Calculated properties

DFT (r2SCAN) run on amorphous oxide of Ga and Zn in the atomic ratio 1:5, O atom (bonded to 1 Ga and 3 Zn; 2.78 Å from the defect) (the higher in coupling of 2 such) at an O vacancy holding one H (charge -1; as H on metal; the missing O was bonded to 2 Ga and 1 Zn; nearest metals Ga at 1.6 Å, Zn at 2.0 Å, Ga at 2.9 Å, Zn at 3.0 Å and Zn at 3.3 Å) (remark: such values missed their lab check; a learned potential made the glass; metals trap two of the electrons, and in HSE06 such forms are almost never as stable as charge +1) finished: quadrupole coupling C_Q of ¹⁷O = 2.86 MHz, field-gradient asymmetry η = 0.46
ωB97X-D3(BJ) run on gas-phase ligand exchange Ti(N(CH3)2)2Cl2 + Al(CH3)3 → Ti(N(CH3)2)(CH3)Cl2 + Al(N(CH3)2)(CH3)2 finished: activation entropy at 298 K and 1 bar (from separated reactants, singlet path) = -204.1 J/(mol K), zero-point contribution to the activation enthalpy (from separated reactants, singlet path) = 6.6 kJ/mol
B2GP-PLYP-D3(BJ)//ωB97X-D3(BJ) run on gas-phase dissociative ionization e⁻ + La(OH)(OEt)2 → La(OH)(OEt)⁺ + OEt + 2 e⁻ (remark: not checked against measurements; a structure keeps a stray imaginary mode) finished: thermochemical threshold energy at 0 K = 9.48 eV
hybrid DFT (HSE06) run on monoclinic HfO2 (P21/c), W on Hf's site next to a vacancy of O, charge +1, spin 1/2, on the O site with 4 Hf at a mean 2.20 Å, about C1 symmetry, nucleus: W with 6 O at 1.94 to 2.21 Å, part of the defect and with the most spin (remark: transition-metal guests' couplings missed their lab check; the orbital term is left out, and may be large; the isotropic part lacks core polarization; in a test radical the isotropic part was over 25% off the all-electron value) finished: axial ¹⁸³W hyperfine coupling b (A∥ = a + 2b) = -31.8 MHz
r²SCAN on r²SCAN+rVV10 geometries run on amorphous As2Se3, one N2 molecule, at one cell's lowest site, centred 3.27 Å from the nearest atom of the undisturbed glass, closest contact N to Se 3.38 Å (remark: not checked against measurements; a learned potential made the glass) finished: solution energy (from the free gas, negative if bound) = 0.07 eV
hybrid DFT (HSE06) run on interstitial O near the interface of amorphous Al2O3 on amorphous In3GaZn2O8, 2.5 Å into the amorphous In3GaZn2O8 from interface 2, bonded to 1 Ga + 2 In + 1 Zn at charge +1, bonded to 3 In + 1 Zn at charge -2 (remark: one site in one model; the defect moves or rebonds away from this site; not converged with the cell's size; this method missed its lab check) finished: effective correlation energy U (charge 0) = 1.73 eV
HSE06 on r²SCAN geometries run on amorphous In-Ga oxide (In:Ga = 1:1), In atom (bonded to 6 O; 3.88 Å from the defect) at an O vacancy (charge +2; the missing O was bonded to 1 In and 2 Ga; nearest metals Ga at 2.2 Å, Ga at 2.3 Å, In at 2.5 Å, Ga at 2.8 Å and Ga at 3.6 Å) (remark: such values missed their lab check, which had only other elements; a learned potential made the glass) finished: quadrupole coupling C_Q of ¹¹⁵In = 194 MHz
DFT (r2SCAN) run on sinoite (disilicon dinitride oxide), Sb on the Si site, net spin 0 μB at charge +1 and 1 μB at charge 0 (remark: this method missed its lab check) finished: transition level above valence band (+1/0) = 2.39 eV, transition level below conduction band (+1/0) = 3.24 eV
ωB97X-D3(BJ) run on the product complex of the gas-phase ligand exchange Hf(N(CH3)2)4 + AlH(CH3)2 → HfH(N(CH3)2)3 + Al(N(CH3)2)(CH3)2, singlet finished: Hf-N distance (bond that the reaction breaks) = 2.37 Å, Hf-N Mayer bond order (bond that the reaction breaks) = 0.42, Al-H distance (bond that the reaction breaks) = 3.80 Å, Al-H Mayer bond order (bond that the reaction breaks) = 0.00, Hf-H distance (bond that the reaction forms) = 1.87 Å, Hf-H Mayer bond order (bond that the reaction forms) = 1.01
RPBE on rescaled r²SCAN geometries run on Mo (Im-3m), N-P pair (interstitial N and P on Mo's site), 108-site supercell, 1.73 Å apart, sharing no host neighbours, N beside 5 Mo (remark: not checked against measurements; the interaction reaches far, so further shells and periodic images may matter) finished: binding energy (positive if they attract) = 0.609 eV
ωB97M-V/SMD//B3LYP-D4 with 12 explicit outer waters run on the aqueous equilibrium [Rh(NH3)5(H2O)]³⁺ + NH3 ⇌ [Rh(NH3)6]³⁺ + H2O (remark: this method missed its lab check; the method's mean absolute error on like measurements is 2.5 log units) finished: log10 of the binding constant at 25 °C = 6.6, standard Gibbs energy of reaction at 25 °C = -37.4 kJ/mol
RPBE on r²SCAN geometries run on (100) surface of silicon, initially bare with p(2×2) buckled dimers, after addition of 13.5 fluorine atoms per square nanometer, one impact of a neutral 50 eV Ar atom, incident at 55° from the normal, on a line that passes 1.98 Å from F 1.0 Å above the top and 0.81 Å from F 0.9 Å above the top, slab at 0 K, at the moment of the greatest force on the projectile (remark: not checked against measurements; one trajectory, not a mean) finished: potential energy (relative to the slab at rest and the projectile far away) = 13.78 eV
DFT (r2SCAN) run on zinc-blende gallium arsenide, Mg on the Ga site adjacent to a Ga-on-As antisite, in its lowest form at each charge finished: relaxation volume (charge +3, Fermi level at the valence band top) = 23.0 Å³, relaxation volume (charge +3, Fermi level at the conduction band bottom) = 76.2 Å³, slope of the formation energy with tensile biaxial strain in the (001) plane (charge +3, Fermi level at the valence band top) = -119 meV/%, slope of the formation energy with tensile strain under uniaxial stress along [110] (charge +3, Fermi level at the valence band top, minimum over orientations) = -59 meV/%, slope of the formation energy with tensile strain under uniaxial stress along [110] (charge +3, Fermi level at the valence band top, maximum over orientations) = -58 meV/%
r²SCAN on rescaled PBEsol geometries run on hexagonal cobalt (#194), unsupported (0001) film with a thickness of 0.79 nm, made, 4 atomic layers, with 9.6 H atoms/nm² adsorbed in an ordered layer on the top face (remark: this method missed its lab check on elements' work functions) finished: work function (mean of the top and bottom faces) = 4.92 eV
hybrid DFT (HSE06) run on beta-Si3N4 (P63/m), Ti on Si's site next to interstitial H, in its lowest form at each charge (remark: the supercell may bias an open shell's anisotropy; not checked against measurements) finished: slope of the formation energy with tensile biaxial strain in the (001) plane (charge 0) = -201 meV/%, slope of the formation energy with tensile strain under uniaxial stress along [100] (charge 0, minimum over orientations) = -129 meV/%, slope of the formation energy with tensile strain under uniaxial stress along [100] (charge 0, maximum over orientations) = 15 meV/%
HSE06 on r²SCAN+rVV10 geometries run on yttrium- and molybdenum-codoped HfO₂, space group Pbcn (No. 60), cation-site fractions 12.5% Y and 6.25% Mo, stress-free, one quasi-random Hf26Y4Mo2O64 cell (remark: not checked against measurements) finished: computed band gap (counting any defect levels) = 3.50 eV
DFT (r2SCAN) run on O at the Al/TiN coincidence phase boundary with (111) planes facing each other and Ti-terminated TiN, one solute atom per 0.90 nm², matched at 13:12 surface cells, rotated by 16.1°, TiN strained by -1.7% and -1.7% (remark: not checked against measurements; an idealized interface, with no sites tried inside the TiN) finished: segregation energy from an interstitial site in bulk Al (negative if bound) (most stable site) = -0.44 eV
hybrid DFT (HSE06) run on diamond (carbon), Li at a substitutional site, charge -1, spin 1, about Cs symmetry, nucleus: C with 3 C at 1.47 to 1.49 Å and 1 Li at 1.68 Å, 2.85 Å from the atom with the most spin finished: principal ¹³C hyperfine value (smallest in size) = 6.38 MHz, principal ¹³C hyperfine value (middle in size) = 6.57 MHz, principal ¹³C hyperfine value (largest in size) = 28.6 MHz, core-polarization part of the isotropic ¹³C hyperfine coupling = -8.21 MHz
rev-vdW-DF2//r²SCAN+rVV10 run on Hf(NEtMe)4 adsorbed on bare wurtzite ZnO(10-10), coverage 0.54 per nm², intact (remark: not checked against measurements) finished: adsorption energy (negative if bound) = -3.22 eV
HSE06 on r²SCAN+rVV10 geometries run on polar orthorhombic (Pca21) HfO2 with Ti on 6.25% of the cation sites, (111) film at -2% biaxial strain, one quasi-random Hf30Ti2O64 cell, uniform polarization reversal with the polar and spacer layers swapping roles finished: computed band gap (at the transition state) = 4.98 eV
RPBE//rev-vdW-DF2 run on surface reaction Al(acac)(CH₃)(ads) → Al(CH₃)(ads) + acac(ads) on RuAl(110) with Al/Ru termination, acac: acetylacetonate (remark: this method puts whole depositions too far uphill) finished: reaction energy (each species adsorbed separately) = 0.28 eV
hybrid DFT (HSE06) run on orthorhombic antimony sulfide, Ru on the Sb site, on the 4c site with 5 S neighbours at a mean 2.70 Å (remark: this charge state isn't settled) finished: distance from the Ru atom to its nearest neighbour, S (charge +2) = 2.15 Å, displacement of the Ru atom from the lattice site (charge +2) = 0.51 Å, distance from the Ru atom to its nearest neighbour, S (charge +1) = 2.20 Å, displacement of the Ru atom from the lattice site (charge +1) = 0.40 Å, distance from the Ru atom to its nearest neighbour, S (charge 0) = 2.26 Å, displacement of the Ru atom from the lattice site (charge 0) = 0.32 Å
harmonic transition-state theory on optB88-vdW//rev-vdW-DF2 run on reaction Ru(CH2CHCHCH2)(PhEt)* → Ru(cyclo[C(CHCH3)CHCHCHCHCH])(CH2CHCHCH2)* + H* on Ru(0001) precovered with 7.5 CO per nm², 1.59 nm² cell, PhEt: ethylbenzene (remark: the same calculation in rev-vdW-DF2 missed its lab check on clean surfaces' barriers; an adsorbate's ring lies on the surface, and has nearly left its metal; an adsorbed state may be short-lived; may be too fast, as any rise to the separated fragments isn't counted) finished: log10 of the forward rate constant in s⁻¹ (200 °C) = 6.4, log10 of the forward rate constant in s⁻¹ (300 °C) = 7.6, log10 of the forward rate constant in s⁻¹ (400 °C) = 8.5
r²SCAN on HSE06 geometries run on monoclinic zirconium dioxide (#14), interstitial F adjacent to Ti on the Zr site, charge -2, spin 1/2, about C1 symmetry, nucleus: O with 2 Zr at 2.04 to 2.07 Å, 1 Ti at 2.13 Å and 1 F at 2.30 Å, 2.13 Å from the atom with the most spin (remark: in a test radical the isotropic part was over 25% off the all-electron value) finished: isotropic ¹⁷O hyperfine coupling a = -0.47 MHz, axial ¹⁷O hyperfine coupling b (A∥ = a + 2b) = -1.86 MHz
DFT-PBEsol run on rutile-phase TiO₂ containing 1 In and 1 V in place of Ti atoms per 16 formula units, lowest arrangement found, stress-free, space group Cm, the ideal rutile cell's axes a ≤ b (remark: not checked against measurements; the cell is polar, so this may be a frozen ferroelectric's response; undoped rutile TiO2 comes out much too soft; includes local shifts around the defects) finished: ionic polarization from formal charges = 17.6 μC/cm²
r²SCAN+rVV10 run on a-InGaZnO₄ with 6.9 OH/nm², reaction O-Hf(NEtMe)3* + H2O → O-Hf(NEtMe)2(OH)* + HNEtMe (co-reactant's ligand exchange; following O-H* + Hf(NEtMe)4 → O-Hf(NEtMe)3* + HNEtMe; the grafted Hf is bonded to two O of the surface), 1.16 nm² cell (remark: one patch of a glass that a learned potential made; the reference surface relaxed to a lower form) finished: zero-point correction to the activation barrier (from the adsorbed state) = -0.03 eV, zero-point correction to the transition-state energy (relative to the separated reactants) = 0.07 eV, zero-point correction to the adsorption energy before reaction = 0.10 eV, zero-point correction to the reaction energy (from the separated reactants to the separated products) = 0.06 eV
transition-state theory with Eckart tunneling on PBE0-D3(BJ)//ωB97X-D3(BJ) run on CpTa(CO)4 + HCOOH gas-phase protolysis to Ta(HCOO)(CO)₄ + CpH (remark: the same calculation in ωB97M-V missed its lab check on rates) finished: log10 of the rate constant in cm³ molecule⁻¹ s⁻¹ (100 °C, high-pressure limit) = -33.9, log10 of the rate constant in cm³ molecule⁻¹ s⁻¹ (200 °C, high-pressure limit) = -30.0, log10 of the rate constant in cm³ molecule⁻¹ s⁻¹ (300 °C, high-pressure limit) = -27.4, log10 of the rate constant in cm³ molecule⁻¹ s⁻¹ (400 °C, high-pressure limit) = -25.5
r²SCAN+rVV10//rev-vdW-DF2 run on overlayer of AlF on Al-terminated NiAl(100), 1.0 nm² cell (remark: not checked against measurements; lies above a mixture of thinner and denser layers in rev-vdW-DF2) finished: mean adsorption energy per adsorbate (negative if bound) (6.0 per nm²) = -2.75 eV
CCSD(T)//ωB97X-D3(BJ) run on gaseous Co(SiH3)(CO), name: carbonyl(silyl)cobalt (remark: not checked against measurements) finished: adiabatic ionization energy (the cation is rearranged) = 7.42 eV
rev-vdW-DF2 run on amorphous SiO2 with 4.1 OH per nm², band of the Si-O stretch of OH bonded to Si (mixed with the bend of OH bonded to Si; motion of the slab's own bonds; the higher in wavenumber of 2 such; one mode per cell) at the reacting site before the step O-H* + O-SiCl3* → (O)2SiCl2* + HCl (earlier: SiCl4 binds at O-H and loses Cl as HCl), 1.5 nm² cell (remark: such values missed their lab check in r2SCAN+rVV10; one small patch, and a learned potential made the glass) finished: harmonic wavenumber = 1014 cm-1
hybrid DFT (HSE06) run on 4H-silicon carbide, vanadium on the Si site adjacent to S on the C site, 4H polytype, charge +2, spin 1/2, on the quasi-cubic site of C and the quasi-cubic site of Si, about Cs symmetry, nucleus: Si with 4 C at 1.87 to 1.90 Å, 3.19 Å from the atom with the most spin, mean of 2 alike (remark: the isotropic part lacks core polarization) finished: principal ²⁹Si hyperfine value (smallest in size) = -6.86 MHz, principal ²⁹Si hyperfine value (middle in size) = -7.29 MHz, principal ²⁹Si hyperfine value (largest in size) = -8.90 MHz
DFT (r2SCAN) run on hexagonal titanium disilicide(01-12) surface (#180), C40 structure, 15.3 Å slab, relaxed in the 1×1 cell, cut between atomic planes 0.44 Å apart, with 1 Si per cell outermost on one side and 2 Si per cell on the other, on the side cut with 1 Si per cell outermost, for the Ti atom 0.57 Å below the outermost atom (remark: r2SCAN probably overstates the clean faces' magnetism) finished: outward displacement from the bulk site = 0.00 Å, lateral displacement from the bulk site = 0.33 Å, Bader charge = 1.11 e, shortest Ti-Si distance = 2.448 Å